Simulation summary

With r²SCAN+rVV10 shifted to the HSE06 gap, we obtain for Rb3Bi2Br9 (P21/c) a direct optical absorption onset E_onset at 1 μm⁻¹ of 3.58 eV, a computed absorption onset energy minus bandgap of 0.03 eV, a direct optical absorption onset E_onset at 10 μm⁻¹ of 3.87 eV, a direct contribution to the absorption coefficient at 589 nm of 0.00 per μm and an ideal solar cell efficiency η (thickness L = 0.5 μm, direct absorption) of 0.9 %.